Calculated properties

compound  space group  case  functional  calculated bandgap [eV]
LaBiIn$_{2}$O$_{6}$  Imm2, no. 44  -  TASK  3.99
LiSnF$_{3}$  R3m, no. 160  on the lattice of LiGeF3  r²SCAN  4.13